Calculated properties

aqueous cleavage of the Si-O bond of Si(OH)3-OSi(OH)3 (a cluster model of SiO2) by water (helped by acetic acid), microsolvated by 3 extra waters, 1 mol/L etchant, associative route by LC-ωPBE-D3(BJ)/SMD//B3LYP-D4 (remark: this method missed its lab check) → Gibbs energy of the reactant complex relative to the separated reactants (25 °C) 4.7 kJ/mol, Gibbs energy of the first transition state relative to the separated reactants (Si-O forms and 2 H transfers, 25 °C) 71.1 kJ/mol, Gibbs energy of the first intermediate relative to the separated reactants (adduct, 25 °C) 66.4 kJ/mol, Gibbs energy of the second transition state relative to the separated reactants (2 H transfers, 25 °C) 81.8 kJ/mol, Gibbs energy of the second intermediate relative to the separated reactants (adduct, 25 °C) 71.1 kJ/mol, Gibbs energy of the product complex relative to the separated reactants (25 °C) 24.9 kJ/mol
aqueous-phase Si-N cleavage by HF + AcOH in SiF3-NHSiH3 (SiN cluster model), 3 extra explicit H2O, [preassociated etchant] = 1 M, associative mechanism by ωB97M-V/C-PCM//B3LYP-D4 (remark: this method missed its lab check) → Gibbs energy of the reactant complex relative to the separated reactants (25 °C) 30.4 kJ/mol, Gibbs energy of the first transition state relative to the separated reactants (Si-F forms and H transfer, 25 °C) 47.1 kJ/mol, Gibbs energy of the first intermediate relative to the separated reactants (adduct, 25 °C) 16.1 kJ/mol, Gibbs energy of the second transition state relative to the separated reactants (2 H transfers, 25 °C) 21.1 kJ/mol, Gibbs energy of the second intermediate relative to the separated reactants (adduct, 25 °C) -16.9 kJ/mol, Gibbs energy of the third transition state relative to the separated reactants (Si-O forms, 25 °C) -10.9 kJ/mol
the aqueous cleavage of the Si-H bond of Si(GeH3)2(OH)-H (a cluster model of SiGe) by F⁻, 3 further explicit waters, etchant at 1 mol/L, associative path by r2SCAN-D4/SMD//B3LYP-D4 (remark: this method missed its lab check) → Gibbs energy of the reactant complex relative to the separated reactants (25 °C) 13.2 kJ/mol, Gibbs energy of the first transition state relative to the separated reactants (Si-F forms, 25 °C) 36.6 kJ/mol, Gibbs energy of the first intermediate relative to the separated reactants (adduct, 25 °C) 25.6 kJ/mol, Gibbs energy of the second intermediate relative to the separated reactants (with the bond broken and a new group on the center, 25 °C) 74.9 kJ/mol, Gibbs energy of the product complex relative to the separated reactants (25 °C) -52.8 kJ/mol
rupture of the Si–N bond of Si(OH)3-NHSiH3 (a molecular model of silicon nitride) by a water molecule aided by the H2PO4⁻ anion under aqueous conditions, microsolvated by 3 extra waters, 1 mol/L etchant, associative route by PBE0-D3(BJ)/SMD//B3LYP-D4 (remark: this method missed its lab check) → Gibbs energy of the reactant complex relative to the separated reactants (25 °C) 0.9 kJ/mol, Gibbs energy of the first transition state relative to the separated reactants (Si-O forms, 25 °C) 53.1 kJ/mol, Gibbs energy of the first intermediate relative to the separated reactants (adduct, 25 °C) 36.0 kJ/mol, Gibbs energy of the second intermediate relative to the separated reactants (adduct, 25 °C) 19.2 kJ/mol, Gibbs energy of the third transition state relative to the separated reactants (Si-N breaks, 25 °C) 33.5 kJ/mol, Gibbs energy of the product complex relative to the separated reactants (25 °C) -33.1 kJ/mol
the aqueous cleavage of the Si-N bond of Si(NHSiH3)3-NH2 (a cluster model of silicon nitride) by water (helped by ethylenediamine), 3 further explicit waters, etchant at 1 mol/L, associative path by ωB97M-V/SMD//B3LYP-D4 (remark: this method missed its lab check) → Gibbs energy of the reactant complex relative to the separated reactants (25 °C) 18.0 kJ/mol, Gibbs energy of the first transition state relative to the separated reactants (Si-O forms and H transfer, 25 °C) 63.8 kJ/mol, Gibbs energy of the first intermediate relative to the separated reactants (adduct, 25 °C) 53.0 kJ/mol, Gibbs energy of the second transition state relative to the separated reactants (H transfer, 25 °C) 60.0 kJ/mol, Gibbs energy of the second intermediate relative to the separated reactants (adduct, 25 °C) 13.9 kJ/mol, Gibbs energy of the product complex relative to the separated reactants (25 °C) -40.8 kJ/mol
aqueous cleavage of the Hf-O bond of Hf(OH)3-OHf(OH)3 (a cluster model of HfO2) by oxalic acid, microsolvated by 3 extra waters, 1 mol/L etchant, metal binds the entering ligand first by LC-ωPBE-D3(BJ)/SMD//B3LYP-D4 (remark: this method missed its lab check; includes the metal's uptake of water; the metal may hold too few waters; forms with a further bridge, which can be much lower, were left out) → Gibbs energy of the reactant complex relative to the separated reactants (25 °C) -108.0 kJ/mol, Gibbs energy of the first transition state relative to the separated reactants (Hf-O forms, 25 °C) -93.9 kJ/mol, Gibbs energy of the first intermediate relative to the separated reactants (with the bond whole and a new group other than water on the metal, 25 °C) -134.6 kJ/mol, Gibbs energy of the second transition state relative to the separated reactants (Hf-O forms, 25 °C) -94.5 kJ/mol, Gibbs energy of the second intermediate relative to the separated reactants (with the bond whole and a new group other than water on the metal, 25 °C) -157.1 kJ/mol, Gibbs energy of the product complex relative to the separated reactants (25 °C) -133.4 kJ/mol
oxidation of the Si–Ge bond in the SiGe cluster model SiH2F-GeH3 by H2O2 in aqueous solution, 3 additional explicit water molecules, 1 M etchant, stepwise oxidation by ωB97M-V/SMD//B3LYP-D4 (remark: this method missed its lab check) → Gibbs energy of the reactant complex relative to the separated reactants (25 °C) 21.2 kJ/mol, Gibbs energy of the first transition state relative to the separated reactants (Si-O forms and 2 H transfers, 25 °C) 48.5 kJ/mol, Gibbs energy of the intermediate relative to the separated reactants (adduct, 25 °C) 45.0 kJ/mol, Gibbs energy of the second transition state relative to the separated reactants (Ge-O forms, Si-Ge breaks, O-O breaks and 2 H transfers, 25 °C) 85.7 kJ/mol, Gibbs energy of the product complex relative to the separated reactants (25 °C) -438.4 kJ/mol
the aqueous oxidation of the In-Sb bond of InCl2(H2O)-SbH2 (a cluster model of InSb) by H2O2, 3 further explicit waters, etchant at 1 mol/L, multistep oxidation by PBE0-D3(BJ)/SMD//B3LYP-D4 (remark: this method missed its lab check; includes the metal's uptake of water; the metal may hold too few waters) → Gibbs energy of the reactant complex relative to the separated reactants (25 °C) 5.2 kJ/mol, Gibbs energy of the first transition state relative to the separated reactants (Sb-O forms, O-O breaks and 3 H transfers, 25 °C) 92.4 kJ/mol, Gibbs energy of the first intermediate relative to the separated reactants (with the bond whole and no new group other than water on the metal after the oxidant has split, 25 °C) -205.4 kJ/mol, Gibbs energy of the second transition state relative to the separated reactants (2 H transfers, 25 °C) -206.5 kJ/mol, Gibbs energy of the second intermediate relative to the separated reactants (with the bond whole and no new group other than water on the metal after the oxidant has split, 25 °C) -238.6 kJ/mol, Gibbs energy of the product complex relative to the separated reactants (25 °C) -264.7 kJ/mol
HF-mediated Si–O bond scission in the SiO2 model cluster Si(OSiH3)(OH)F-OSiH3 in water, microsolvated by 3 extra waters, 1 mol/L etchant, associative route by ωB97M-V/SMD//B3LYP-D4 (remark: this method missed its lab check) → Gibbs energy of the reactant complex relative to the separated reactants (25 °C) 22.7 kJ/mol, Gibbs energy of the first transition state relative to the separated reactants (Si-F forms and 2 H transfers, 25 °C) 44.7 kJ/mol, Gibbs energy of the first intermediate relative to the separated reactants (adduct, 25 °C) 24.5 kJ/mol, Gibbs energy of the second transition state relative to the separated reactants (H transfer, 25 °C) 36.5 kJ/mol, Gibbs energy of the second intermediate relative to the separated reactants (adduct, 25 °C) 36.0 kJ/mol, Gibbs energy of the third transition state relative to the separated reactants (Si-O breaks, 25 °C) 40.1 kJ/mol
H2O2-mediated oxidation of the Si–Si bond of SiH(GeH3)(SiH3)-SiH3 (a molecular model of SiGe) in water, 3 additional explicit water molecules, 1 M etchant, stepwise oxidation by ωB97M-V/C-PCM//B3LYP-D4 (remark: this method missed its lab check) → Gibbs energy of the reactant complex relative to the separated reactants (25 °C) 40.1 kJ/mol, Gibbs energy of the first transition state relative to the separated reactants (Si-O forms and 2 H transfers, 25 °C) 117.1 kJ/mol, Gibbs energy of the intermediate relative to the separated reactants (with the bond whole, 25 °C) 116.8 kJ/mol, Gibbs energy of the second transition state relative to the separated reactants (Si-O forms, Si-Si breaks, O-O breaks and H transfer, 25 °C) 144.7 kJ/mol, Gibbs energy of the product complex relative to the separated reactants (25 °C) -442.9 kJ/mol
H3PO4-aided reaction of Si(NHSiH3)2(NH2)-NH2 (SiN cluster model) with liquid water to break the Si-N bond, microsolvated by 3 extra waters, 1 mol/L etchant, associative route by LC-ωPBE-D3(BJ)/SMD//B3LYP-D4 (remark: this method missed its lab check) → Gibbs energy of the reactant complex relative to the separated reactants (25 °C) -7.6 kJ/mol, Gibbs energy of the first transition state relative to the separated reactants (Si-O forms, 25 °C) 11.2 kJ/mol, Gibbs energy of the first intermediate relative to the separated reactants (adduct, 25 °C) -37.2 kJ/mol, Gibbs energy of the second transition state relative to the separated reactants (2 H transfers, 25 °C) -24.6 kJ/mol, Gibbs energy of the second intermediate relative to the separated reactants (adduct, 25 °C) -61.1 kJ/mol, Gibbs energy of the third transition state relative to the separated reactants (Si-O forms, 25 °C) -26.2 kJ/mol
Ge(OH)3-OSi(OH)3 + OH⁻ reaction (aqueous, Ge-O cleavage, SiGe oxide cluster model), microsolvated by 3 extra waters, 1 mol/L etchant, associative route by ωB97M-V/C-PCM//B3LYP-D4 (remark: this method missed its lab check) → Gibbs energy of the reactant complex relative to the separated reactants (25 °C) -35.2 kJ/mol, Gibbs energy of the first transition state relative to the separated reactants (Ge-O forms and H transfer, 25 °C) -19.1 kJ/mol, Gibbs energy of the intermediate relative to the separated reactants (adduct, 25 °C) -45.8 kJ/mol, Gibbs energy of the second transition state relative to the separated reactants (Ge-O breaks, 25 °C) -15.3 kJ/mol, Gibbs energy of the product complex relative to the separated reactants (25 °C) -22.0 kJ/mol
aqueous cleavage of the Si-Si bond of Si(AsH2)(SiH3)(OH)-SiH3 (a cluster model of silicon with arsenic) by HF2⁻, microsolvated by 3 extra waters, 1 mol/L etchant, associative route by ωB97M-V/SMD//B3LYP-D4 (remark: this method missed its lab check) → Gibbs energy of the reactant complex relative to the separated reactants (25 °C) 19.1 kJ/mol, Gibbs energy of the first transition state relative to the separated reactants (Si-F forms, 25 °C) 52.3 kJ/mol, Gibbs energy of the first intermediate relative to the separated reactants (adduct, 25 °C) 31.8 kJ/mol, Gibbs energy of the second transition state relative to the separated reactants (Si-Si breaks, 25 °C) 71.6 kJ/mol, Gibbs energy of the second intermediate relative to the separated reactants (with the bond broken and a new group on the center, 25 °C) 58.4 kJ/mol, Gibbs energy of the product complex relative to the separated reactants (25 °C) -99.0 kJ/mol
oxidation of the Si–Si bond in the silicon cluster model Si(SiH3)(OH)F-SiH3 by HO2⁻ in aqueous solution, 3 additional explicit water molecules, 1 M etchant, stepwise oxidation by PBE0-D3(BJ)/SMD//B3LYP-D4 (remark: this method missed its lab check) → Gibbs energy of the reactant complex relative to the separated reactants (25 °C) -27.4 kJ/mol, Gibbs energy of the first transition state relative to the separated reactants (Si-O forms and 2 H transfers, 25 °C) 16.1 kJ/mol, Gibbs energy of the intermediate relative to the separated reactants (adduct, 25 °C) -26.6 kJ/mol, Gibbs energy of the second transition state relative to the separated reactants (Si-O forms, Si-Si breaks and O-O breaks, 25 °C) -13.2 kJ/mol, Gibbs energy of the product complex relative to the separated reactants (25 °C) -542.4 kJ/mol
the aqueous cleavage of the Si-O bond of Si(OH)F2-OSi(OH)3 (a cluster model of SiO2) by HF2⁻ with NH4⁺, 3 further explicit waters, etchant at 1 mol/L, its parts already together, associative path by ωB97M-V/C-PCM//B3LYP-D4 (remark: this method missed its lab check) → Gibbs energy of the reactant complex relative to the separated reactants (25 °C) 6.0 kJ/mol, Gibbs energy of the first transition state relative to the separated reactants (Si-F forms, 25 °C) 20.1 kJ/mol, Gibbs energy of the first intermediate relative to the separated reactants (adduct, 25 °C) -4.5 kJ/mol, Gibbs energy of the second transition state relative to the separated reactants (Si-F forms and H transfer, 25 °C) 29.4 kJ/mol, Gibbs energy of the second intermediate relative to the separated reactants (adduct, 25 °C) 19.0 kJ/mol, Gibbs energy of the third intermediate relative to the separated reactants (adduct, 25 °C) -0.1 kJ/mol
cleavage of the Si–Ge bond by aqueous F⁻ in the Si(GeH3)2F-GeH3 cluster model of SiGe, microsolvated by 3 extra waters, 1 mol/L etchant, associative route by ωB97M-V/C-PCM//B3LYP-D4 (remark: this method missed its lab check) → Gibbs energy of the reactant complex relative to the separated reactants (25 °C) 31.2 kJ/mol, Gibbs energy of the first intermediate relative to the separated reactants (adduct, 25 °C) 1.6 kJ/mol, Gibbs energy of the second transition state relative to the separated reactants (Si-Ge breaks, 25 °C) 32.0 kJ/mol, Gibbs energy of the second intermediate relative to the separated reactants (with the bond broken and a new group on the center, 25 °C) 26.7 kJ/mol, Gibbs energy of the third intermediate relative to the separated reactants (with the bond broken and a new group on the center, 25 °C) 33.2 kJ/mol, Gibbs energy of the fourth transition state relative to the separated reactants (H transfer, 25 °C) 39.5 kJ/mol